Task: estimate the r2SCAN+rVV10 result for a top Si atom (originally bonded to 4 O) carrying 3 OiPr (the surface has 3 H on its O atoms) on a-SiO₂ carrying 1.4 free OH nm⁻² (1.45 nm² supercell) (remark: another Si also takes a fifth neighbour, which the equation doesn't show; one patch of a glass that a learned potential made; the site is in a strained three-membered ring; the surface is metastable, as it has a lower form).
Answer: Bader charge of the Si atom 3.33 e, total Bader charge of the ligands -2.43 e, outward displacement of the Si atom 1.83 Å, length of the Si atom's shortest bond to the surface 1.62 Å and number of the Si atom's remaining bonds to the surface 1

Task: estimate the r2SCAN+rVV10 result for the Si interstitial in stibnite antimony trisulfide.
Answer: Bader charge of the Si atom (defect charge +4) 2.71 e, Bader charge of the Si atom (defect charge +2) 2.00 e and Bader charge of the Si atom (defect charge 0) 1.94 e